Calculated properties

At the DFT-PBEsol level, TiGeO₄ (Cmmm) (at 2.5 gigapascals) shows a frequency of the lowest Γ-point optical mode (negative values denote imaginary frequencies) of 122.9 cm⁻¹. At the PET-MAD-S 1.6 (machine-learned potential) level, YGaAl₂N₄ (P3m1) (in the InGaAl₂N₄ lattice) shows a frequency of the lowest Γ-point optical mode (negative values denote imaginary frequencies) of 53.82 cm⁻¹. According to PW91, PtAl2 (I4/mmm) (-3% biaxial strain in the (001) plane, other dimensions held) has a frequency of the lowest Γ-point optical mode (negative values denote imaginary frequencies) of 192.6 cm⁻¹. At the SevenNet-l3i5 (machine-learned potential) level, Pd4GeHf (P-6m2) shows a frequency of the lowest Γ-point optical mode (negative values denote imaginary frequencies) of -37.57 cm⁻¹. At the MACE-MPA-0+D3(BJ) (machine-learned potential) level, InAlO₃ (P6₃/mmc) shows a frequency of the lowest Γ-point optical mode (negative values denote imaginary frequencies) of 92.55 cm⁻¹. According to DFT (LDA), ordered Zn₀.₅Cd₀.₅O (P4/mmm) ((100) in-plane biaxial strain of +1.2%) has a frequency of the lowest Γ-point optical mode (negative values denote imaginary frequencies) of -89.98 cm⁻¹. According to PET-OMat-S (machine-learned potential), Ag6Cl5I (Cmmm) has a frequency of the lowest Γ-point optical mode (negative values denote imaginary frequencies) of 22.85 cm⁻¹. At the PBE+D3 level, Al₄AsPSb₂ (Pm) shows a frequency of the lowest Γ-point optical mode (negative values denote imaginary frequencies) of 60.51 cm⁻¹. At the PET-OMat-S (machine-learned potential) level, PbGe2C3 (P3m1) shows a frequency of the lowest Γ-point optical mode (negative values denote imaginary frequencies) of 77.53 cm⁻¹. According to MACE-MPA-0 (machine-learned potential), ZnBi₂GeO₆ (R3) has a frequency of the lowest Γ-point optical mode (negative values denote imaginary frequencies) of 83.22 cm⁻¹. At the r²SCAN+D3(BJ) level, SnSSe (P3̄m1) ((0001) in-plane biaxial strain of -2.4%) shows a frequency of the lowest Γ-point optical mode (negative values denote imaginary frequencies) of 23.39 cm⁻¹ and a mean clamped-ion dielectric constant of 7.744. According to DFT-PBE, ordered Rb₀.₅Na₁.₅O (P6/mmm) has a frequency of the lowest Γ-point optical mode (negative values denote imaginary frequencies) of -65.48 cm⁻¹. At the DFT-PBEsol level, hexagonal sodium antimonide (P6₃/mmc) (under biaxial strain of +1.6% in the (0001) plane, other dimensions fixed) shows a frequency of the lowest Γ-point optical mode (negative values denote imaginary frequencies) of 42.16 cm⁻¹. At the DFT-PBE level, AlGaO₃ (Cm) shows a frequency of the lowest Γ-point optical mode (negative values denote imaginary frequencies) of 123.2 cm⁻¹. According to r²SCAN+rVV10+SOC, CuAu-I ordered In₀.₅Ga₀.₅As (P4̄m2) has a frequency of the lowest Γ-point optical mode (negative values denote imaginary frequencies) of 62.19 cm⁻¹. According to DFT-PBEsol, nickel monosilicide (Pmmn) (-3% [001] uniaxial strain) has a frequency of the lowest Γ-point optical mode (negative values denote imaginary frequencies) of 185.6 cm⁻¹. According to MACE-MPA-0 (machine-learned potential), MnFe₂CoNi₈ (Pmmm) has a frequency of the lowest Γ-point optical mode (negative values denote imaginary frequencies) of 109.4 cm⁻¹. According to DFT-PBEsol, PbSi₁₁ (P3m1) has a frequency of the lowest Γ-point optical mode (negative values denote imaginary frequencies) of 35.91 cm⁻¹. According to PET-MAD-S 1.6 (machine-learned potential), pyrite-type CdS₂ has a frequency of the lowest Γ-point optical mode (negative values denote imaginary frequencies) of 55.75 cm⁻¹. At the SevenNet-0 (machine-learned potential) level, CoNiAl (F4̄3m) shows a frequency of the lowest Γ-point optical mode (negative values denote imaginary frequencies) of 214.0 cm⁻¹. At the DFT-PBEsol level, ordered In₀.₅Al₀.₅P (P4̄m2) (-1% [001] uniaxial strain) shows a frequency of the lowest Γ-point optical mode (negative values denote imaginary frequencies) of 95.90 cm⁻¹ and a mean clamped-ion dielectric constant of 9.536. At the DFT-PBE level, AlBN₂ (P4̄m2) ((100) in-plane biaxial strain of +2%) shows a frequency of the lowest Γ-point optical mode (negative values denote imaginary frequencies) of 412.6 cm⁻¹, a mean clamped-ion dielectric constant of 4.905 and a directionally averaged long-wavelength refractive index of 2.215. At the Stillinger-Weber (force field) level, Cd2SeTe (R3m) (+1.5% biaxial strain in the (0001) plane) shows a frequency of the lowest Γ-point optical mode (negative values denote imaginary frequencies) of 62.30 cm⁻¹. At the DFT-PBE level, VO2 (I41/amd) shows a frequency of the lowest Γ-point optical mode (negative values denote imaginary frequencies) of 81.91 cm⁻¹. According to DFT-PBEsol, Sn₂ZrTiO₆ (P4mm) has a frequency of the lowest Γ-point optical mode (negative values denote imaginary frequencies) of -66.65 cm⁻¹, a mean clamped-ion dielectric constant of 6.988 and a directionally averaged long-wavelength refractive index of 2.643. At the GFN1-xTB (tight binding) level, W₂Mo₂S₇Se (Pm) shows a frequency of the lowest Γ-point optical mode (negative values denote imaginary frequencies) of 24.70 cm⁻¹. According to vdW-DF-cx, C15 NaPt2 (Fd-3m) has a frequency of the lowest Γ-point optical mode (negative values denote imaginary frequencies) of 75.19 cm⁻¹. Experiment gives Pb0.5Sr0.5TiO3 (alloy) a refractive index of 2.27 (film, at 532 nm). According to DFT-PBE, SrPbTi₂O₆ (P4mm) (in the CaPbTi₂O₆ lattice) has a frequency of the lowest Γ-point optical mode (negative values denote imaginary frequencies) of 91.75 cm⁻¹, a mean clamped-ion dielectric constant of 5.656, a directionally averaged long-wavelength refractive index of 2.378 and a ne − no of -0.142. When AlN (P63mc) is measured, the electronic permittivity is 4.6. When AlN (wurtzite, P63mc) is measured, the refractive index is 2.2 (300 K). According to DFT-r2SCAN, aluminum nitride (P6₃/mmc) has a frequency of the lowest Γ-point optical mode (negative values denote imaginary frequencies) of 196.1 cm⁻¹, a mean clamped-ion dielectric constant of 4.869, a directionally averaged long-wavelength refractive index of 2.207 and a ne − no of 0.034. According to DFT-PBE, Sr₂TiSnO₆ (Pmm2) has a frequency of the lowest Γ-point optical mode (negative values denote imaginary frequencies) of -153.5 cm⁻¹, a mean clamped-ion dielectric constant of 4.843 and a directionally averaged long-wavelength refractive index of 2.201. At the vdW-DF-C09 level, 3R-MoS2 (R3m) (at 2 GPa) shows a frequency of the lowest Γ-point optical mode (negative values denote imaginary frequencies) of 291.3 cm⁻¹. At the PET-MAD-S 1.6 (machine-learned potential) level, SrCa₂F₆ (P3̄m1) shows a frequency of the lowest Γ-point optical mode (negative values denote imaginary frequencies) of 94.44 cm⁻¹.